First-principles data

Crystal  Case  Theory  Remark  Upper bound on log10(k∞/s⁻¹) at 200 °C  Upper bound on log10(k∞/s⁻¹) at 300 °C  Upper bound on log10(k∞/s⁻¹) at 400 °C
gas-phase reaction GaH2Ph → GaH2 + Ph  -  a collision-limit estimate on PBE0-D3(BJ)  not checked against measurements  -20.4  -13.7  -9.0
gas-phase reaction Pd(iPrCp)2 → Pd(iPrCp) + iPrCp  -  a collision-limit estimate on ωB97M-V//PBE0-D3(BJ)  not checked against measurements; a ground state's spin is unsure  -5.3  -0.7  2.6
gas-phase reaction Cr(CO)5(PMe3) → Cr(CO)4(PMe3) + CO  -  a collision-limit estimate on r²SCAN-D4//PBE0-D3(BJ)  not checked against measurements  -3.7  0.1  2.7
gas-phase reaction Mn(dmamp)2 → Mn(dmamp) + dmamp  dmamp: 1-dimethylamino-2-methyl-2-propoxo  a collision-limit estimate on r²SCAN-D4//PBE0-D3(BJ)  not checked against measurements; the functionals disagree widely  -21.1  -13.6  -8.3